Formula  Space group  Functional  Calculated bandgap energy [eV]
Y₂OIBr  C2/m, #12  HSE06+D3(BJ)  0.49